Calculated properties

compound, space group, functional, enthalpy of formation [eV atom⁻¹]
tin sesquioxide, "P2₁/c, monoclinic", HSE06, -1.51
manganese palladium nitride Mn₇PdN₂, "P4/mmm, tetragonal", r²SCAN, -0.42